Simulation summary

r2SCAN on r2SCAN+rVV10 geometries run on bare α-Al2O3(0001), surface Al atom (bonded to 3 O, and to O of the adsorbate; 0.3 Å above the adsorbate-free surface's top heavy atom) beside intact adsorbed iPrOH, coverage 0.73 per nm² finished: Bader charge of Al (ground state) = 2.48 e, Bader charge of Al (with the core hole, counting its charge) = 2.98 e
r²SCAN run on wurtzite AlN, H interstitial defect, charge -1, atom: Al with 1 H at 1.74 Å and 4 N at 1.91 to 1.98 Å, 1.7 Å from the defect finished: Bader charge of Al (ground state) = 2.41 e, change in the Bader charge of Al (from the perfect crystal) = 0.01 e